| crystal | space group | functional | bulk modulus [GPa] |
|---|---|---|---|
| Rb2Cs2OBr2 | I4/mmm | PBEsol | 14 |
| Nb₇Pt | I4/mmm, no. 139 | HSE06 | 203 |
| BaScPd₂Ga₂ | P3̄m1, no. 164 | PBEsol | 69 |
| Zr₂Ta₂Pt | I4/mmm, no. 139 | PBEsol | 172 |
| BaHfAs₂ | R3̄m, no. 166 | rev-vdW-DF2 | 67 |
| ZrRuGa | P6̄2m, no. 189 | PBEsol | 184 |
| CsCdP | P6₃/mmc, no. 194 | PBEsol | 32 |
| HfTaSi | P4/nmm, no. 129 | HSE06 | 175 |
| Ti₃Cu₄Sn₂ | P6̄2m, no. 189 | MACE-MPA-0 (machine-learned potential) | 115 |
| Zr₃ScV₄Ge₄ | I4mm, no. 107 | PET-MAD-S 1.6 (machine-learned potential) | 129 |
| RuCoNiAl3 | P4mm | PET-OMat-S (machine-learned potential) | 171 |
| RbK2Cu3AsP | R3m | LDA | 34 |